NiAuZn$_{4}$ (space group C2/m) by DFT (r2SCAN) → wavelength (dip in reflectance) 630 nm, reflectance (dip in reflectance) 57 %
La$_{2}$YMgCo (space group P4/mmm) by DFT (r2SCAN) → wavelength (dip in reflectance) 420 nm, reflectance (dip in reflectance) 46 %
Mg$_{8}$PdAg$_{2}$ (space group C2/m) by DFT (r2SCAN) → wavelength (dip in reflectance) 740 nm, reflectance (dip in reflectance) 70 %
Ti2SnP (space group R3m) by DFT (r2SCAN) → wavelength (dip in reflectance) 460 nm, reflectance (dip in reflectance) 46 %
BaAgIn2 (space group R3m) by DFT (r2SCAN) → wavelength (dip in reflectance) 550 nm, reflectance (dip in reflectance) 43 %
LaY$_{4}$Mg (space group P4/mmm) by DFT (r2SCAN) → wavelength (dip in reflectance) 570 nm, reflectance (dip in reflectance) 53 %
ScAuZn$_{2}$ (space group F-43m) by DFT (r2SCAN) → wavelength (dip in reflectance) 500 nm, reflectance (dip in reflectance) 41 %
ScPd$_{6}$Pt (space group P4/mmm) by DFT (r2SCAN) → wavelength (dip in reflectance) 600 nm, reflectance (dip in reflectance) 55 %
Sr$_{2}$MgIr$_{3}$As$_{4}$ (space group P-4m2) by DFT (r2SCAN) → wavelength (dip in reflectance) 400 nm, reflectance (dip in reflectance) 27 %
ScTiCu$_{4}$Zn$_{2}$ (space group P4/mmm) by DFT (r2SCAN) → wavelength (dip in reflectance) 460 nm, reflectance (dip in reflectance) 38 %
Sr$_{3}$PdSn$_{3}$Bi$_{2}$ (space group P-62m) by r2SCAN+rVV10 → wavelength (dip in reflectance) 670 nm, reflectance (dip in reflectance) 42 %
La4IrSn3 (space group Pmm2) by DFT (r2SCAN) → wavelength (dip in reflectance) 520 nm, reflectance (dip in reflectance) 43 %
Sr$_{2}$Ag$_{4}$SnGe$_{3}$ (space group P-4m2) by DFT (r2SCAN) → wavelength (dip in reflectance) 490 nm, reflectance (dip in reflectance) 32 %
Ho$_{2}$In (space group P6$_{3}$/mmc) by DFT (r2SCAN) → wavelength (dip in reflectance) 390 nm, reflectance (dip in reflectance) 40 %
Hf$_{3}$Te$_{4}$ (space group P6$_{3}$/m) by r2SCAN+rVV10 → wavelength (dip in reflectance) 650 nm, reflectance (dip in reflectance) 29 %
ZrNiRhZn (space group I-4m2) by DFT (r2SCAN) → wavelength (dip in reflectance) 520 nm, reflectance (dip in reflectance) 48 %
PtTe2 (space group P63mc) by r2SCAN+rVV10 → wavelength (dip in reflectance) 560 nm, reflectance (dip in reflectance) 52 %
BaAu$_{2}$SnBi (space group I-4m2) by r2SCAN+rVV10 → wavelength (dip in reflectance) 420 nm, reflectance (dip in reflectance) 40 %
V2PdPt (space group P4/mmm) by DFT (r2SCAN) → wavelength (dip in reflectance) 680 nm, reflectance (dip in reflectance) 57 %
Ni2RhAl3 (space group P4/mmm) by DFT (r2SCAN) → wavelength (dip in reflectance) 410 nm, reflectance (dip in reflectance) 35 %
Ti$_{2}$MoRh (space group P4/mmm) by DFT (r2SCAN) → wavelength (dip in reflectance) 420 nm, reflectance (dip in reflectance) 51 %
Sr2Au3Sn (space group Imm2) by DFT (r2SCAN) → wavelength (dip in reflectance) 600 nm, reflectance (dip in reflectance) 47 %
TaMoGaC (space group P-3m1) by DFT (r2SCAN) → wavelength (dip in reflectance) 550 nm, reflectance (dip in reflectance) 42 %
PtZnSn (space group F-43m) by DFT (r2SCAN) → wavelength (dip in reflectance) 430 nm, reflectance (dip in reflectance) 28 %
Sc4IrGa3 (space group Pmm2) by DFT (r2SCAN) → wavelength (dip in reflectance) 460 nm, reflectance (dip in reflectance) 42 %
Zr$_{3}$Se$_{4}$ (space group P6$_{3}$/m) by r2SCAN+rVV10 → wavelength (dip in reflectance) 600 nm, reflectance (dip in reflectance) 26 %
Fe2NiAl (space group P4/mmm) by DFT (r2SCAN) → wavelength (dip in reflectance) 550 nm, reflectance (dip in reflectance) 52 %
Ca$_{4}$Ga$_{3}$ (space group R-3m) by DFT (r2SCAN) → wavelength (dip in reflectance) 520 nm, reflectance (dip in reflectance) 56 %
CaMgCu$_{2}$Ge$_{2}$ (space group P-3m1) by DFT (r2SCAN) → wavelength (dip in reflectance) 610 nm, reflectance (dip in reflectance) 32 %
V$_{4}$CuAlC$_{2}$ (space group P-6m2) by DFT (r2SCAN) → wavelength (dip in reflectance) 410 nm, reflectance (dip in reflectance) 43 %
Sc$_{2}$IrAu (space group P4/mmm) by DFT (r2SCAN) → wavelength (dip in reflectance) 440 nm, reflectance (dip in reflectance) 32 %
Hf$_{2}$ZrPt$_{9}$ (space group P4/mmm) by DFT (r2SCAN) → wavelength (dip in reflectance) 530 nm, reflectance (dip in reflectance) 53 %